Simulation summary

Calculations on a Si atom (bonded to 1 H at 1.43 Å and 3 O at 1.61 to 1.63 Å; bonded to the added H; 1.5 Å into the amorphous SiO2 from the interface) at interstitial H (charge -1; 2.4 Å into the amorphous SiO2 from the interface) in a stack of nitrided SiO2/4H-SiC(11-20) with PBEsol ΔSCF on HSE06 geometries (remark: atoms' shifts narrowly missed their lab check; one small model of the interface; the frozen core made Si's shifts 12% too large in test molecules; includes this model's interface dipole) yield a core-level Si 2p binding-energy shift (relative to the mean line inside the 4H-SiC without the defect) of 1.24 eV, an initial-state part of the Si 2p shift (relative to the mean line inside the 4H-SiC without the defect) of 0.08 eV and a final-state (screening) part of the Si 2p shift (relative to the mean line inside the 4H-SiC without the defect) of 1.16 eV. Calculations on a Si atom (bonded to 3 O at 1.61 to 1.63 Å and 1 Si at 2.32 Å; bonded to the added O; 1.3 Å into the amorphous SiO2 from the interface) at a Si dangling bond (backed by two O and one Si) with added OH (charge 0; 1.6 Å into the amorphous SiO2 from the interface) in a stack of (110)Si/SiO2 structure with r²SCAN ΔSCF on HSE06 geometries (remark: atoms' shifts narrowly missed their lab check; one small model of the interface; the frozen core made Si's shifts 12% too large in test molecules) yield a core-level Si 2p binding-energy shift (relative to the same atom without the defect) of 0.40 eV.